Compound  Space group  Theory  Remark  Single-crystal elastic constant C44 [GPa]  ν (Hill average)  Polycrystalline longitudinal sound velocity [km s⁻¹]  Transverse sound velocity v_t of the polycrystalline aggregate [km s⁻¹]  θ_D from elastic constants [K]
ScTi2Co3  No. 123  SevenNet-0 (machine-learned potential)  -  25.71  0.406  5.325  2.115  296.8
Ni2Cu2Al3  R3m  EAM (force field)  doubtful: it relaxed to a cell whose proportions differ from the given one's by over 8%  29.20  0.335  4.484  2.235  312.0
SrInAlGe2  P3m1  PET-MAD-S 1.6 (machine-learned potential)  -  32.50  0.231  4.403  2.603  293.3
Y3Rh2Ag  No. 123  MACE-MPA-0 (machine-learned potential)  -  30.25  0.331  4.062  2.042  244.2